DFT results

The (11-20) face of hexagonal RhCo in P-6m2 (6.5 Å thick) was studied in GGA-PBEsol, where its net spin moment equals 1.3 μB/atom.
An atomically thin sheet of rhombohedral CrCl3 (1-layer) was studied in LDA (VWN)+U, where its net spin moment equals 0.8 μB/atom.
tetragonal CoSi2 in P4/mmm was studied in GGA-PBEsol, where its net spin moment equals 0.0 μB/atom.
A (010)-oriented slab of TiMo (slab thickness ca. 12 Å, Miller indices {110} in the underlying cubic lattice, Ni substitution at the outermost Ti positions) was studied in optB88-vdW, where its net spin moment equals 0.1 μB/atom.
Within GGA-PBEsol, a (110)-oriented slab of PdNi3 (slab thickness ca. 8 Å, Miller indices {111} in the underlying cubic lattice, Pt substitution at the outermost Pd positions) is found to have a net spin moment of 0.6 μB/atom.
Within r2SCAN+rVV10, an atomically thin sheet of ordered VCl1.5Br1.5 is found to have a net spin moment of 0.5 μB/atom.
The (10-10) surface of dhcp Co in P63/mmc (8.6 Å film) was studied in RPBE, where its net spin moment equals 1.7 μB/atom.
A (110) film of MnCoAl2 (about 8 Å thick, with In for the outermost Al) was studied in r2SCAN meta-GGA, where its net spin moment equals 0.9 μB/atom.
The (11-20) face of trigonal MgMnMo2N4 in P-3m1 (7.1 Å thick) was studied in GGA-PBEsol, where its net spin moment equals 0.3 μB/atom.
cubic ZnNiIn4O8 in F-43m was studied in GGA-PBE, where its net spin moment equals 0.1 μB/atom.
hexagonal NiAg in P-6m2 was studied in GGA-PBEsol (remark: doubtful), where its net spin moment equals 0.1 μB/atom.
Within GGA-PBE, the (100) face of tetragonal EuPd2Si2 in I4/mmm (4.2 Å thick) is found to have a net spin moment of 1.4 μB/atom.